Within HSE06, kesterite Cu2ZnSnSe4 in I-4 (remark: doubtful) is found to have a computed widest gap in the density of states around E<sub>F</sub> of 0.802 eV. In the lab, it shows a band gap of 1.05 eV (kesterite, direct, at zone centre, diffuse reflectance and transmission).